Calculated properties

vdW-DF2 predicts that triclinic BiSb₃P₄Te₄ (P1, No. 1) (remark: doubtful: it relaxed to a cell whose proportions differ from the given one's by over 8%) has a V/N of 37.6 Å³ per atom.
r2SCAN+D3(BJ) predicts that BaLi4P2 (Cmmm) has a formation energy per atom of -0.79 eV/atom.
r2SCAN gives tetragonal Au₄TeO₅ (I4mm, No. 107) a density ρ of 10.63 g/cc, a mean nearest-neighbour distance of 2.002 Å, an a-axis length of 7.014 Å, a lattice parameter c of 6.324 Å and a mean distance between the gold site and the 6 closest atoms of 2.570 Å.
HSE06 gives WAsS5 (C2/c) a V/N of 22.5 Å³ per atom.
PBEsol predicts that tetragonal ScIrCoB₂ (I4̄m2, No. 119) (remark: without LO-TO splitting) has a highest phonon wavenumber at q = 0 (without LO–TO splitting) of 597 1/cm.
PBEsol gives rhombohedral CaZrN₂ (R3̄m, No. 166) a single-crystal elastic constant C13 of 76.04 GPa, a single-crystal elastic constant C33 of 344.4 GPa, a single-crystal elastic constant C44 of 117.6 GPa, a Poisson's ratio (Hill) of 0.198, a polycrystalline longitudinal elastic wave velocity vl of 8.316 km s⁻¹ and an isotropic aggregate VS of 5.103 km s⁻¹.
PBE0 predicts that Mg2CuScS4 (I-42m) has a calculated VBM–CBM gap of 3.92 eV.
PBEsol predicts that orthorhombic Sc₂MnNi₃ (Cmmm, No. 65) (+1.6% [001] uniaxial strain, lateral dimensions fixed) has a magnetization M of 0.66 μB per atom.